Task: estimate the DFT-HSE06 result for interstitial H near the interface of amorphous Al2O3 on β-Ga2O3(-201) (0.2 Å into the β-Ga2O3 from interface 1, bonded to 1 O at charge +1, bonded to 3 Al at charge -1) (remark: one site in one model; this method missed its lab check).
Answer: isotropic part of the 1H hyperfine tensor at the atom with the largest spin, charge state 0 847.0 MHz